DFT results

- tetragonal Cs₈Pt [I4/m], compare: mixture: LDA against the same mixture relaxed again formation energy with respect to competing phases (LDA) 67 meV/atom
- V₂SnC MAX phase, compare: mixture: LDA against the same mixture relaxed again formation energy with respect to competing phases (LDA) -26 meV/atom
- tetragonal Be₂TeSe [I4̄2d], compare: mixture: LDA against the same mixture relaxed again formation energy with respect to competing phases (LDA) 24 meV/atom
- rhombohedral SrAg₄Sb₂ [R3̄m], compare: mixture: LDA against the same mixture formation energy with respect to competing phases (LDA) 19 meV/atom
- monoclinic Cu₂Ta₄O₁₁ [C2/c], compare: mixture: LDA against the same mixture relaxed again formation energy with respect to competing phases (LDA) 22 meV/atom
- monoclinic CsRbHfWB₂O₉ [P2₁], compare: mixture: LDA against the same mixture formation energy with respect to competing phases (LDA) 66 meV/atom